First-principles data

Calculations on Cu3In8Ir in Pm-3m (at a pressure of 4.5 GPa) with HISS yield a calculated band gap of 0.00 eV. With r2SCAN, we obtain for LaN2OTa in Fmmm (-3% axial strain in the [100] direction) a longest distance from O to its first shell of neighbours of 1.992 Å and a mean transverse strain of 0.627 %. With PET-OMAD-S (machine-learned potential), we obtain for chalcopyrite BeN2Si in I-42d an energy relative to the Pca21 structure of -104.8 meV/atom. With r2SCAN+rVV10, we obtain for C5H13N3O3 in P-1 (biaxially strained by +2% in the (001) plane) an energy relative to the unstrained cell of 0.867 meV/atom and a mean in-plane stress, positive in tension of 0.809 GPa. With HSE06, we obtain for AlN8ScY6 in P2/m a calculated band gap of 1.15 eV. With PET-OMat-S (machine-learned potential), we obtain for Al8AsN4P2Sb in Cm a volume of 15.6 Å³ per atom. Calculations on Al5Ir3Pt2 in P4/mmm (biaxially strained by +2% in the (001) plane) with MACE-MPA-0 (machine-learned potential) yield an energy relative to the unstrained cell of 5.058 meV/atom and a mean in-plane stress, positive in tension of 2.541 GPa. With PET-OMat-S (machine-learned potential), we obtain for BeGa2Te4 in I-4 (biaxially strained by -1% in the (001) plane) a volume of 29.1 Å³ per atom. With MEAM (force field), we obtain for NiV in P4/mmm an elastic constant C11 of 291.5 GPa, an elastic constant C12 of 120.7 GPa, an elastic constant C13 of 151.2 GPa, an elastic constant C33 of 439.4 GPa and an elastic constant C44 of 113.7 GPa. Calculations on HfS8Sn2V in P3m1 with rev-vdW-DF2 yield a lattice constant a of 3.579 Å, a lattice constant c of 23.11 Å, a density of 4.685 g/cm³, a mean distance to the nearest neighbour of 2.525 Å, a shortest distance from Hf to its first shell of neighbours of 2.535 Å and a longest distance from Hf to its first shell of neighbours of 2.536 Å. Calculations on Ag8Ni in I4/mmm with HSE06 yield a volume of 16.9 Å³ per atom. Calculations on MoS3 in Pnma (+2.4% biaxial strain in the (001) plane) with rev-vdW-DF2 yield a mean electron mass of 1.21 electron masses.